First-principles data

Mg3BeCd2Se6 (space group P1)
functional: SCAN
remark: doubtful: it includes the strain energy of another functional's geometry
ΔE_mix vs. Cc Be₂CdSe₃ and Cc Mg₂CdSe₃: 14.02 meV/atom